First-principles data

At the r²SCAN+U level, the neutral V_Mn defect in MnLi2F4 (#15) shows a change in total supercell magnetisation on introducing a vacancy of -7 μ_B. At the r²SCAN+rVV10, against HSE06's band edges level, the Br_i defect in Bi4GeSe7 (#164) shows an EC − ED of 0.10 eV, an EA − EV of 0.76 eV and a min(ET − EV, EC − ET) for the deepest defect level of 0.10 eV. At the RPBE level, a (010)-oriented Ni3La2 surface (#64) shows an E_ads(O) from RPBE of -2.617 eV. At the BEEF-vdW, on RPBE's structures level, a (010)-oriented TaHfN2 surface (#57) shows a ΔE_ads of H* (DFT, BEEF-vdW) of -0.77 eV.